Task: estimate the PBEsol on HSE06 bands with spin–orbit coupling result for InGaAl2N4 (space group Amm2).
Answer: mean mobility of electrons over crystal directions at 300 K 1053 cm2/V·s and 300 K hole mobility μ_p, avg. over crystal directions 74.91 cm2/V·s

Q: What does PBEsol on HSE06 bands with spin–orbit coupling give for CsSnP (space group R3m)?
A: The mean mobility of electrons over crystal directions at 300 K is 308.8 cm2/V·s, the μ_e,ab (300 K) is 351.9 cm2/V·s, the mobility of electrons parallel to the c axis at T = 300 K is 222.5 cm2/V·s, the 300 K hole mobility μ_p, avg. over crystal directions is 115.9 cm2/V·s, the μ_h (⊥ c, 300 K) is 63.75 cm2/V·s and the c-axis hole mobility at 300 K is 220.3 cm2/V·s.

Q: What does PBEsol on HSE06 bands with spin–orbit coupling give for Ga4C2SSe (space group I-4)?
A: The mean mobility of electrons over crystal directions at 300 K is 263.1 cm2/V·s, the μ_e,ab (300 K) is 309.6 cm2/V·s, the mobility of electrons parallel to the c axis at T = 300 K is 170.0 cm2/V·s, the 300 K hole mobility μ_p, avg. over crystal directions is 91.83 cm2/V·s, the μ_h (⊥ c, 300 K) is 96.44 cm2/V·s and the c-axis hole mobility at 300 K is 82.61 cm2/V·s.

Task: estimate the PBEsol on HSE06 bands with spin–orbit coupling result for wurtzite GaN (space group P63mc) (+3% shear strain between [0001] and [1-100]).
Answer: mean mobility of electrons over crystal directions at 300 K 1726 cm2/V·s and 300 K hole mobility μ_p, avg. over crystal directions 116.8 cm2/V·s
In experiments on unstrained GaN (P63mc), the hole mobility is 10 cm²/(V s). In experiments on unstrained GaN (wurtzite, P63mc), the electron mobility is 1200 cm²/(V s) (bulk).

Q: What does PBEsol on HSE06 bands with spin–orbit coupling give for ordered Sc0.25In0.5Al0.25N (space group Cmmm) (-2% uniaxial strain along [001])?
A: The mean mobility of electrons over crystal directions at 300 K is 727.6 cm2/V·s, the longitudinal electron mobility (parallel to stress, 300 K) is 757.6 cm2/V·s, the μ_n (⊥ stress, avg., 300 K) is 712.5 cm2/V·s, the 300 K hole mobility μ_p, avg. over crystal directions is 98.08 cm2/V·s, the hole mobility along the stress direction at 300 K is 172.4 cm2/V·s and the average μ_h normal to the stress axis at 300 K is 60.93 cm2/V·s.

Task: estimate the PBEsol on HSE06 bands with spin–orbit coupling result for InAl3P4 (space group Amm2).
Answer: mean mobility of electrons over crystal directions at 300 K 441.3 cm2/V·s and 300 K hole mobility μ_p, avg. over crystal directions 204.0 cm2/V·s

Task: estimate the PBEsol on HSE06 bands with spin–orbit coupling result for KGaH2 (space group Cmcm).
Answer: mean mobility of electrons over crystal directions at 300 K 198.4 cm2/V·s and 300 K hole mobility μ_p, avg. over crystal directions 15.85 cm2/V·s

Task: estimate the PBEsol on HSE06 bands with spin–orbit coupling result for InGa2P3 (space group I-4m2) (-3% biaxial strain in the (001) plane).
Answer: mean mobility of electrons over crystal directions at 300 K 280.3 cm2/V·s, mean electron mobility in the plane of strain at 300 K 222.7 cm2/V·s, 300 K electron mobility, perpendicular to the plane of strain 395.6 cm2/V·s, 300 K hole mobility μ_p, avg. over crystal directions 384.6 cm2/V·s, average hole mobility in the strained plane at 300 K 393.8 cm2/V·s and hole mobility μ_h normal to the plane of strain at 300 K 366.3 cm2/V·s

Q: What does PBEsol on HSE06 bands with spin–orbit coupling give for ordered GaP0.5As0.5 (space group P3m1)?
A: The mean mobility of electrons over crystal directions at 300 K is 1207 cm2/V·s, the μ_e,ab (300 K) is 1630 cm2/V·s, the mobility of electrons parallel to the c axis at T = 300 K is 361.1 cm2/V·s, the mean electron mobility in the plane of strain at 300 K is 1630 cm2/V·s, the 300 K electron mobility, perpendicular to the plane of strain is 361.1 cm2/V·s and the 300 K hole mobility μ_p, avg. over crystal directions is 541.0 cm2/V·s.
In experiments on GaP0.5As0.5 (alloy, F-43m), the electron mobility is 250 cm²/(V s) (single crystal, film, 1.5e+17 carriers per cm³, 300 K, epitaxial, n-type, Se, Te or Sn doped).

Task: estimate the PBEsol on HSE06 bands with spin–orbit coupling result for CsMgP (space group P4/nmm).
Answer: mean mobility of electrons over crystal directions at 300 K 71.89 cm2/V·s, μ_e,ab (300 K) 90.23 cm2/V·s, mobility of electrons parallel to the c axis at T = 300 K 35.21 cm2/V·s, 300 K hole mobility μ_p, avg. over crystal directions 13.28 cm2/V·s, μ_h (⊥ c, 300 K) 19.39 cm2/V·s and c-axis hole mobility at 300 K 1.049 cm2/V·s

Q: What does PBEsol on HSE06 bands with spin–orbit coupling give for ordered Sc0.75In0.25N (space group Cmmm) (+1.5% biaxial strain in the (001) plane)?
A: The mean mobility of electrons over crystal directions at 300 K is 328.8 cm2/V·s, the mean electron mobility in the plane of strain at 300 K is 264.6 cm2/V·s, the 300 K electron mobility, perpendicular to the plane of strain is 457.1 cm2/V·s, the 300 K hole mobility μ_p, avg. over crystal directions is 143.6 cm2/V·s, the average hole mobility in the strained plane at 300 K is 89.07 cm2/V·s and the hole mobility μ_h normal to the plane of strain at 300 K is 252.5 cm2/V·s.

Task: estimate the PBEsol on HSE06 bands with spin–orbit coupling result for ordered Ge0.5Si0.5C (space group P-6m2) (at 4.5 GPa).
Answer: mean mobility of electrons over crystal directions at 300 K 154.8 cm2/V·s, μ_e,ab (300 K) 199.1 cm2/V·s, mobility of electrons parallel to the c axis at T = 300 K 66.20 cm2/V·s, 300 K hole mobility μ_p, avg. over crystal directions 48.66 cm2/V·s, μ_h (⊥ c, 300 K) 59.02 cm2/V·s and c-axis hole mobility at 300 K 27.96 cm2/V·s

Q: What does PBEsol on HSE06 bands with spin–orbit coupling give for Al2PAs (space group P-4m2) (-1% biaxial strain in the (110) plane)?
A: The mean mobility of electrons over crystal directions at 300 K is 554.4 cm2/V·s, the mean electron mobility in the plane of strain at 300 K is 478.9 cm2/V·s, the 300 K electron mobility, perpendicular to the plane of strain is 705.3 cm2/V·s, the 300 K hole mobility μ_p, avg. over crystal directions is 183.7 cm2/V·s, the average hole mobility in the strained plane at 300 K is 191.2 cm2/V·s and the hole mobility μ_h normal to the plane of strain at 300 K is 168.7 cm2/V·s.

Task: estimate the PBEsol on HSE06 bands with spin–orbit coupling result for ordered Sc0.5Ga0.25Al0.25N (space group C2/m).
Answer: mean mobility of electrons over crystal directions at 300 K 347.2 cm2/V·s and 300 K hole mobility μ_p, avg. over crystal directions 178.1 cm2/V·s

Q: What does PBEsol on HSE06 bands with spin–orbit coupling give for β-BeO (+1% biaxial strain in the (110) plane)?
A: The mean mobility of electrons over crystal directions at 300 K is 432.0 cm2/V·s, the mean electron mobility in the plane of strain at 300 K is 445.2 cm2/V·s and the 300 K electron mobility, perpendicular to the plane of strain is 405.6 cm2/V·s.

Q: What does PBEsol on HSE06 bands with spin–orbit coupling give for Sc2O2Se (space group P-3m1)?
A: The mean mobility of electrons over crystal directions at 300 K is 57.25 cm2/V·s, the μ_e,ab (300 K) is 62.62 cm2/V·s, the mobility of electrons parallel to the c axis at T = 300 K is 46.51 cm2/V·s, the longitudinal electron mobility (parallel to stress, 300 K) is 46.51 cm2/V·s, the μ_n (⊥ stress, avg., 300 K) is 62.62 cm2/V·s and the 300 K hole mobility μ_p, avg. over crystal directions is 64.43 cm2/V·s.